DFT results

Ti4Cr3Mn5 (Amm2), (011) surface, ending in Ti2Mn over CrMn by DFT (r2SCAN) => work function 4.07 eV
Zr5Sn3N (P63/mcm), (0001) surface, ending in half a plane of Zr2N over Zr3Sn3 by DFT (r2SCAN) => work function 3.27 eV
Sc₂Pt (Pnma, no. 62), (100) surface plane, top layer Sc, then Sc and Pt by DFT (r2SCAN) => work function 2.96 eV
V₆MnGa (Pm3̄, no. 200), (110) surface plane, top layer 2 V, then 2 V and MnGa by DFT (r2SCAN) => work function 4.15 eV
BiZr2O2 (I4/mmm), (103) surface, ending in O over Zr by DFT (r2SCAN) => work function 3.52 eV
HfCo6Ge6 (P6/mmm), (0001) surface, ending in half a plane of Ge over Ge by DFT (r2SCAN) => work function 4.93 eV
Sc₄O (Cmce, no. 64), (001) surface plane, top layer Sc, then 2 Sc by DFT (r2SCAN) => work function 3.76 eV
Y₃PdPt₂In₃ (P6̄2m, no. 189), (101̄0) surface plane, top layer a half layer of In, then Pt by DFT (r2SCAN) => work function 3.94 eV
YZr₄O₉ (P1, no. 1), (001) surface plane, top layer O, then Zr and O by DFT (r2SCAN) => work function 2.36 eV
ZrNi4Ag (F-43m), (100) surface, ending in half a plane of Ag over 2 Ni by DFT (r2SCAN) => work function 4.64 eV
Y₄C₇ (P2₁/c, no. 14), (102̄) surface plane, top layer C, then YC, C and Y by DFT (r2SCAN) => work function 3.38 eV
CaMg4Sn2 (P42/mnm), (110) surface, ending in half a plane of Mg over Ca2Sn2 by DFT (r2SCAN) => work function 3.41 eV
HfMn6Sn6 (P6/mmm), (10-10) surface, ending in half a plane of Sn over HfMn2Sn2 by DFT (r2SCAN) => work function 4.34 eV
ScNi5 (P6/mmm), (10-10) surface, ending in ScNi over Ni by DFT (r2SCAN) => work function 3.77 eV
Zr4SbAsP2 (P-6m2), (0001) surface, ending in half a plane of Sb over Zr by DFT (r2SCAN) => work function 5.18 eV
Ba₂SrB₁₈ (P4/mmm, no. 123), (001) surface plane, top layer B, then 4 B, B, Ba, B, 4 B, B and Sr by DFT (r2SCAN) => work function 4.20 eV
WRu₆Al₅ (Cmmm, no. 65), (021) surface plane, top layer a half layer of Ru, then Al, Ru, Al, Ru, Al, Ru and W by DFT (r2SCAN) => work function 4.64 eV
ZrGeSb (P4/nmm), (101) surface, ending in Sb over Ge by DFT (r2SCAN) => work function 4.62 eV
rock-salt gadolinium monotelluride, (110) surface plane, top layer a half layer of GdTe, then GdTe by r2SCAN+rVV10 => work function 3.25 eV
Ta₃SiN₄ (Pm3̄m, no. 221), (210) surface plane, top layer TaSiN₂, then Ta₂N₂ by DFT (r2SCAN) => work function 4.20 eV
Li2AuGe (F-43m), (111) surface, ending in Li over Au by DFT (r2SCAN) => work function 2.78 eV
MgFeIr₄Ga₂ (P4/mmm, no. 123), (101) surface plane, top layer a half layer of Ir, then 2 Ga, 2 Ir and MgFe by DFT (r2SCAN) => work function 4.83 eV
Ni₃PtSi₂ (P4mm, no. 99), (111) surface plane, top layer Si, then Ni by DFT (r2SCAN) => work function 5.04 eV
ordered Sc₃.₅Ga₁.₅N (Cmmm, no. 65), (110) surface plane, top layer a half layer of Ga, then Sc and ScN by DFT (r2SCAN) => work function 3.35 eV